Crystal & Space group & System & Theory & Result & experiment \\
\hline
silver hexafluorotantalate & R-3m, #166 & - & G0W0+BSE & binding energy of the first direct exciton 2.683 eV; n(589 nm) with excitonic effects 1.595 & - \\
IrZn2 & Fm-3m & - & DFT-LDA & theoretical energy band gap 0.00 eV & IrZn2 (phase not stated): band gap = 0 eV (a metal, no gap) \\
TiVMoPt & F-43m & - & DFT-LDA & electronic DOS in a window of about ±0.2 eV centered on the Fermi energy 1.086 states/eV per atom; average Fermi velocity 2.534 10⁵ m/s & - \\
Nb2VRh intermetallic & P4/mmm, #123 & (001) biaxial strain, ε_∥ = +4.5%, ε_⊥ = 0 & SG4 & electronic DOS in a window of about ±0.2 eV centered on the Fermi energy 0.985 states/eV per atom; average Fermi velocity 2.902 10⁵ m/s; ΔE vs. the undeformed cell 83.11 meV per atom; average in-plane stress (tensile positive) 17.64 GPa & - \\